First-principles data

## OsRuFe2P8 in C2/m, -1% uniaxial strain along [001]
r²SCAN0 results
theoretical smallest direct gap: 2.334 eV

## Pd-Au-Zn compound PdAuZn in I4mm
DFT-LDA results
lowest optical phonon at the zone centre (negative if imaginary): 110.7 cm⁻¹

## hcp Au in P63/mmc, started as hcp
RPA@r²SCAN results
energy relative to the fcc structure: 7.26 meV/atom

## Au-Ag-Zn compound Au2AgZn4 in R-3m
r²SCAN+SOC results
density of states within about 0.2 eV of the Fermi level: 0.259 states/eV per atom